rhombohedral zinc gallium sulfide [R-3m] / rev-vdW-DF2 / formation energy -0.76 eV/atom
monoclinic HgZnGaBi2 [P2/m] / DFT (PBE) / formation energy 0.15 eV/atom
rhombohedral Cd7S4Se3 [R3m] / DFT (PBEsol) / volume 26.2 Å³/atom
Ta2Nb2CuAgAl10 [I4/mmm], +3% biaxial strain in the (001) plane, other dimensions held / DFT (PBE) (remark: doubtful: the average over energy may be far from the value at the Fermi level itself, and can even change the other way) / density of states within about 0.4 eV of the Fermi level 0.603 states/eV per atom
rhombohedral HfTi4N5 [R-3m] / PET-OMAD-S (machine-learned potential) / bulk modulus 263 GPa
RbKPtI6 [F-43m], +1.5% uniaxial strain along [111] / HSE06@PBE / theoretical smallest direct gap 1.001 eV
HfNbCN [P4/mmm] / SCAN / volume 11.3 Å³/atom
hexagonal Ag2PbSi [P6_3/mmc] / r2SCAN meta-GGA / theoretical band gap 0.00 eV
tetragonal CaZnO2 [I4_1/amd] / PBE+D3(BJ) / formation energy -2.23 eV/atom
trigonal PbSiC2 [P3m1], keeping the SnSiC2 lattice / DFT (PBEsol) (remark: without LO-TO splitting) / highest zone-center phonon 876 cm-1
hexagonal BeSc2P2S [P-6m2] / r2SCAN meta-GGA / lattice constant a 3.862 Å / lattice constant c 9.911 Å / density 2.502 g/cm³ / mean distance to the nearest neighbour 2.310 Å
trigonal CoAg2Al [P3m1], under uniaxial strain of -0.75% in the [11-20] direction / DFT (PBEsol) (remark: doubtful) / largest spin moment on one atom 1.122 μB